{"formula": "single In atom adsorbed on clean AlN(10-10)", "xc": "r2SCAN+rVV10", "distance to the nearest N atom (at its lowest site) [Å]": 2.32, "height above the clean surface's outermost atom (at its lowest site) [Å]": 2.11, "Bader charge (at its lowest site) [e]": 0.26, "magnitude of its Hirshfeld spin moment (at its lowest site) [μB]": 0.48}